C₇H₁₄ClN₁₀O₆Sm (P1̄) / r²SCAN+rVV10 / ratio of bulk to shear moduli (K/G) 2.24 / longitudinal sound velocity 4.27 km s⁻¹ / transverse speed of sound 2.26 km s⁻¹ / Debye velocity 2.52 km s⁻¹ / ΘD 355 K / κph,min 1.1 W/m-K
Mg3V5O4(BO3)4 (P1) / r²SCAN+U / ratio of bulk to shear moduli (K/G) 2.10 / longitudinal sound velocity 8.21 km s⁻¹ / transverse speed of sound 4.43 km s⁻¹ / Debye velocity 4.94 km s⁻¹ / ΘD 691 K / κph,min 2.1 W/m-K
Sc2SbSe (Pmma) / DFT-r2SCAN (remark: metallic, and in good metals electrons carry most of the heat) / ratio of bulk to shear moduli (K/G) 1.60 / longitudinal sound velocity 5.21 km s⁻¹ / transverse speed of sound 3.05 km s⁻¹ / Debye velocity 3.38 km s⁻¹ / ΘD 351 K / κph,min 0.76 W/m-K
Pt₂NiAl (Cmmm) / DFT-r2SCAN (remark: metallic, and in good metals electrons carry most of the heat) / ratio of bulk to shear moduli (K/G) 2.41 / longitudinal sound velocity 4.86 km s⁻¹ / transverse speed of sound 2.51 km s⁻¹ / Debye velocity 2.81 km s⁻¹ / ΘD 351 K / κph,min 0.97 W/m-K
Sc₄AlSnN₂ (P6̄m2) / DFT-r2SCAN (remark: metallic, and in good metals electrons carry most of the heat) / ratio of bulk to shear moduli (K/G) 1.40 / longitudinal sound velocity 7.13 km s⁻¹ / transverse speed of sound 4.32 km s⁻¹ / Debye velocity 4.77 km s⁻¹ / ΘD 557 K / κph,min 1.4 W/m-K
TiMn2Rh3 (P4/mmm) / DFT-r2SCAN (remark: metallic, and in good metals electrons carry most of the heat) / ratio of bulk to shear moduli (K/G) 2.11 / longitudinal sound velocity 5.79 km s⁻¹ / transverse speed of sound 3.12 km s⁻¹ / Debye velocity 3.48 km s⁻¹ / ΘD 427 K / κph,min 1.1 W/m-K
Y5SiTe4 (I4/m) / r²SCAN+rVV10 (remark: metallic, and in good metals electrons carry most of the heat) / ratio of bulk to shear moduli (K/G) 1.81 / longitudinal sound velocity 4.44 km s⁻¹ / transverse speed of sound 2.50 km s⁻¹ / Debye velocity 2.79 km s⁻¹ / ΘD 272 K / κph,min 0.57 W/m-K
Ba₂IrPdGe (P4/nmm) / DFT-r2SCAN (remark: metallic, and in good metals electrons carry most of the heat) / ratio of bulk to shear moduli (K/G) 2.44 / longitudinal sound velocity 3.04 km s⁻¹ / transverse speed of sound 1.57 km s⁻¹ / Debye velocity 1.75 km s⁻¹ / ΘD 170 K / κph,min 0.36 W/m-K
LaScIn6 (P4/mmm) / DFT-r2SCAN (remark: metallic, and in good metals electrons carry most of the heat) / ratio of bulk to shear moduli (K/G) 2.11 / longitudinal sound velocity 3.64 km s⁻¹ / transverse speed of sound 1.96 km s⁻¹ / Debye velocity 2.19 km s⁻¹ / ΘD 223 K / κph,min 0.49 W/m-K
LaMgIn (P6̄2m) / DFT-r2SCAN (remark: metallic, and in good metals electrons carry most of the heat) / ratio of bulk to shear moduli (K/G) 1.42 / longitudinal sound velocity 4.22 km s⁻¹ / transverse speed of sound 2.54 km s⁻¹ / Debye velocity 2.81 km s⁻¹ / ΘD 273 K / κph,min 0.55 W/m-K
MoN₂ (P6̄m2) / DFT-r2SCAN / ratio of bulk to shear moduli (K/G) 1.60 / longitudinal sound velocity 9.39 km s⁻¹ / transverse speed of sound 5.48 km s⁻¹ / Debye velocity 6.08 km s⁻¹ / ΘD 856 K / κph,min 2.5 W/m-K
Sn2TeS (Pmc21) / r²SCAN+rVV10 / ratio of bulk to shear moduli (K/G) 1.56 / longitudinal sound velocity 3.08 km s⁻¹ / transverse speed of sound 1.81 km s⁻¹ / Debye velocity 2.01 km s⁻¹ / ΘD 195 K / κph,min 0.40 W/m-K
YScAg₂Sn₂ (P3m1) / DFT-r2SCAN (remark: metallic, and in good metals electrons carry most of the heat) / ratio of bulk to shear moduli (K/G) 1.85 / longitudinal sound velocity 4.40 km s⁻¹ / transverse speed of sound 2.47 km s⁻¹ / Debye velocity 2.74 km s⁻¹ / ΘD 289 K / κph,min 0.65 W/m-K
Ta₂NiRuSn₂ (I4̄2d) / DFT-r2SCAN / ratio of bulk to shear moduli (K/G) 2.15 / longitudinal sound velocity 4.98 km s⁻¹ / transverse speed of sound 2.67 km s⁻¹ / Debye velocity 2.98 km s⁻¹ / ΘD 335 K / κph,min 0.82 W/m-K
SrIn₂Se₄ (I422) / r²SCAN+rVV10 / ratio of bulk to shear moduli (K/G) 1.73 / longitudinal sound velocity 3.37 km s⁻¹ / transverse speed of sound 1.92 km s⁻¹ / Debye velocity 2.14 km s⁻¹ / ΘD 208 K / κph,min 0.43 W/m-K
PtZnGa (P4₂/mmc) / DFT-r2SCAN (remark: metallic, and in good metals electrons carry most of the heat) / ratio of bulk to shear moduli (K/G) 8.92 / longitudinal sound velocity 3.72 km s⁻¹ / transverse speed of sound 1.16 km s⁻¹ / Debye velocity 1.32 km s⁻¹ / ΘD 152 K / κph,min 0.50 W/m-K
Ti₃Mn₂Au (P4/mmm) / DFT-r2SCAN (remark: metallic, and in good metals electrons carry most of the heat) / ratio of bulk to shear moduli (K/G) 1.92 / longitudinal sound velocity 4.26 km s⁻¹ / transverse speed of sound 2.36 km s⁻¹ / Debye velocity 2.63 km s⁻¹ / ΘD 315 K / κph,min 0.81 W/m-K
VMn₂CoIr₂Ga₂ (P4̄m2) / DFT-r2SCAN (remark: metallic, and in good metals electrons carry most of the heat) / ratio of bulk to shear moduli (K/G) 2.14 / longitudinal sound velocity 5.08 km s⁻¹ / transverse speed of sound 2.72 km s⁻¹ / Debye velocity 3.04 km s⁻¹ / ΘD 381 K / κph,min 1.0 W/m-K
NbV₂S (Cmcm) / DFT-r2SCAN (remark: metallic, and in good metals electrons carry most of the heat) / ratio of bulk to shear moduli (K/G) 2.15 / longitudinal sound velocity 7.09 km s⁻¹ / transverse speed of sound 3.80 km s⁻¹ / Debye velocity 4.24 km s⁻¹ / ΘD 529 K / κph,min 1.4 W/m-K
Ca₁₂MgZn₆ (Im3̄) / DFT-r2SCAN (remark: metallic, and in good metals electrons carry most of the heat) / ratio of bulk to shear moduli (K/G) 2.28 / longitudinal sound velocity 4.01 km s⁻¹ / transverse speed of sound 2.11 km s⁻¹ / Debye velocity 2.36 km s⁻¹ / ΘD 222 K / κph,min 0.46 W/m-K
YBi₄S₇ (Cm) / r²SCAN+rVV10 (remark: metallic, and in good metals electrons carry most of the heat) / ratio of bulk to shear moduli (K/G) 3.19 / longitudinal sound velocity 3.19 km s⁻¹ / transverse speed of sound 1.50 km s⁻¹ / Debye velocity 1.69 km s⁻¹ / ΘD 170 K / κph,min 0.40 W/m-K
Ba₆PtS₅ (C2/m) / r²SCAN+rVV10 / ratio of bulk to shear moduli (K/G) 1.79 / longitudinal sound velocity 3.99 km s⁻¹ / transverse speed of sound 2.26 km s⁻¹ / Debye velocity 2.51 km s⁻¹ / ΘD 234 K / κph,min 0.47 W/m-K
Zn₅In₂S₈ (I4̄m2) / DFT-r2SCAN / ratio of bulk to shear moduli (K/G) 2.08 / longitudinal sound velocity 4.84 km s⁻¹ / transverse speed of sound 2.62 km s⁻¹ / Debye velocity 2.92 km s⁻¹ / ΘD 312 K / κph,min 0.72 W/m-K
YVSe₂S₂ (P1̄) / r²SCAN+rVV10 / ratio of bulk to shear moduli (K/G) 1.94 / longitudinal sound velocity 2.99 km s⁻¹ / transverse speed of sound 1.65 km s⁻¹ / Debye velocity 1.84 km s⁻¹ / ΘD 186 K / κph,min 0.40 W/m-K